We ran r2SCAN on an H atom (neighbours Zn at 1.65 Å (which has 3 O), Ga at 1.85 Å (3 O); nearest O at 2.74 and 2.75 Å) at an O vacancy holding two H (charge 0; as two H on metals; the missing O was bonded to 1 Ga and 2 Zn; nearest metals Ga at 1.8 Å, Zn at 2.0 Å, Zn at 2.8 Å, In at 2.9 Å and Ga at 3.7 Å) in reduced-density amorphous InGaZnO$_{4}$ (ρ = 4.75 g cm⁻³) (remark: such values missed their lab check, which had only other elements; a learned potential made the glass) and found that its quadrupolar coupling C_Q(²H) is 0.064 MHz and its quadrupole asymmetry parameter η is 0.12.